DFT (PBE) predicts that a neutral Si self-interstitial in β-silicon nitride (28-atom cell, N-rich) (remark: doubtful: it includes the strain energy of another functional's geometry) has an E_form of 9.0 eV. DFT (r2SCAN) predicts that a neutral vacancy on the Sc sublattice in tetragonal YScInN3 in I4mm (30-atom cell, from the pure elements) has an E_form of 9.4 eV. PET-OMat-S (machine-learned potential) gives a neutral Ca interstitial in 6R-CaGe2 in R-3m (24-atom cell, Ca-rich) an E_form of 1.7 eV. WC gives a neutral Te vacancy (site 3 of 3) in Zn2STe in P3m1 (36-atom cell, from the pure elements) (remark: doubtful: it includes the strain energy of another functional's geometry) an E_form of 2.0 eV.